Calculated properties

DFT (r2SCAN) gives an O atom (bonded to 1 In and 3 Zn; 2.80 Å from the defect) at interstitial H (charge +1; as a hydroxyl; nearest metals Zn at 2.3 Å, Zn at 2.4 Å, Zn at 2.5 Å, Zn at 2.6 Å and Zn at 2.7 Å) in amorphous In-Zn oxide (In:Zn = 1:3) (remark: such values missed their lab check; a learned potential made the glass; the sign means little, as η is near 1) a ¹⁷O NMR quadrupolar coupling parameter C_Q of 0.94 MHz and a η_Q of 0.99.

HSE06 on r²SCAN geometries gives an O atom (bonded to 1 In, 1 Ga and 2 Zn; 3.32 Å from the defect) at an O vacancy holding one H (charge +1; as H on metal; the missing O was bonded to 1 In and 3 Zn; nearest metals Zn at 1.9 Å, Zn at 2.0 Å, In at 2.0 Å, Zn at 2.8 Å and Zn at 3.3 Å) in amorphous InGaZnO4 (remark: such values missed their lab check; a learned potential made the glass; includes a lasting rearrangement of the glass) a ¹⁷O NMR quadrupolar coupling parameter C_Q of -2.55 MHz.

HSE06 on r²SCAN geometries predicts that an O atom (bonded to 3 In and 1 Zn at 2.00 to 2.23 Å) in amorphous In-Zn oxide (In:Zn = 1:1) (defect-free, quenched sample 1) (remark: such values missed their lab check; a learned potential made the glass) has a ¹⁷O NMR quadrupolar coupling parameter C_Q of -1.86 MHz.

DFT (r2SCAN) gives an O atom (bonded to 2 In and 2 Zn; 2.77 Å from the defect) at an O vacancy holding two H (charge 0; as two H on metals; the missing O was bonded to 4 In; nearest metals In at 1.9 Å, In at 2.2 Å, In at 2.4 Å, In at 2.4 Å and Ga at 3.4 Å) in a-In–Ga–Zn–O with cation ratio In:Ga:Zn = 3:1:2 (remark: such values missed their lab check; a learned potential made the glass) a ¹⁷O NMR quadrupolar coupling parameter C_Q of -1.81 MHz and a η_Q of 0.82.